DFT results

* [Ce(OH)(H2O)7]³⁺(aq), trigonal dodecahedral, S = 0: ωB97M-V/SMD//B3LYP-D4 with 12 explicit outer waters average summed intrinsic atomic orbital charge of the outer-sphere waters 0.85 e